compound  symmetry  theory  result
ZnSr2SbP  P2_1/m  r2SCAN+rVV10  mean Bader basin volume (Sr) 21.1 Å³; mean Bader basin volume (Zn) 20.6 Å³; mean Bader basin volume (Sb) 50.0 Å³; mean Bader basin volume (P) 35.6 Å³
Zn2Pd8Mg  C2/m  r²SCAN  unscreened plasma energy of free electrons 3.81 eV; least unscreened plasma energy over polarisations 3.31 eV; plasmonic quality −ε1/ε2 at 633 nm 0.42; sunlight absorbed by an opaque piece 36 %; daylight through a 10 nm film 24 %; width of hyperbolic range 0.00 eV
ScRbTe2  P6_3/mmc  r2SCAN shifted to the HSE06 gap + SOC  refractive index at long wavelengths 2.61; electronic permittivity 6.83; refractive index at 589 nm 3.21; birefringence at long wavelengths 0.231; birefringence at 589 nm 0.646; onset of direct absorption at 1 per μm 2.00 eV
BiCa2Sb  R3m  r2SCAN+rVV10  mean Bader basin volume (Ca) 15.8 Å³; mean Bader basin volume (Bi) 52.4 Å³; mean Bader basin volume (Sb) 49.9 Å³
Zn6AuNi  C2/m  r²SCAN  permittivity at 633 nm (ε1) -9.2; permittivity at 633 nm (ε2) 25
Cs3Ag2CaBr9  P-3m1  r2SCAN+rVV10  electrons per atom (filled shells, Cs 5p) 6.0; band centre from the Fermi level (filled shells, Cs 5p) -7.09 eV; electrons per atom (filled shells, Ag 4d) 9.6; band centre from the Fermi level (filled shells, Ag 4d) -3.68 eV; electrons per atom (filled shells, Br 4p) 5.6; band centre from the Fermi level (filled shells, Br 4p) -1.84 eV
Rh5InS8  F-43m  r²SCAN  formation energy -0.59 eV per atom
LaInBi2  P4/mmm  r2SCAN+rVV10  width of hyperbolic range 0.00 eV; mean interband ε2 from 800 to 2500 nm 43
PuMgRbTe3  P2_1/m  r2SCAN+rVV10  distance to the next valence band of its spin 0.33 eV
Ca6CoC2N7  P2_12_12  r²SCAN  formation energy -0.97 eV per atom
NpCe2Tl3S6  C2/m  r2SCAN+rVV10  sizes of spin moments (with spin-orbit coupling, Ce) 1.01 μB; sizes of spin moments (with spin-orbit coupling, Np) 3.44 μB; net spin moment (with spin-orbit coupling) 5.85 μB per formula unit
RbCuSbCl5  C2/c  r2SCAN+rVV10  quadrupole coupling size (Cu) 3.81 MHz; highest NQR line (Cu) 1.96 MHz; field gradient Vzz (Sb) 7.58 ×10²¹ V/m²; field gradient's asymmetry (Sb) 0.24; quadrupole coupling size (Sb) 99.5 MHz; highest NQR line (Sb) 29.5 MHz
Rb2O2  Immm  r²SCAN  distance to the next valence band 0.36 eV
V4WMo5  P4/mmm  r²SCAN  unscreened plasma energy of free electrons 7.27 eV; least unscreened plasma energy over polarisations 6.78 eV; lowest plasmon 11.11 eV; plasmonic quality −ε1/ε2 at 633 nm 0.06; sunlight absorbed by an opaque piece 34 %; daylight through a 10 nm film 15 %
Sc5Si2S2  Cmce  r²SCAN  log moment slope with log volume 4.59; hydrostatic bulk modulus 92.6 GPa
MnAs3  Pnma  r²SCAN  nearest neighbours (As–As) 2.44 Å; nearest neighbours (Mn–As) 2.54 Å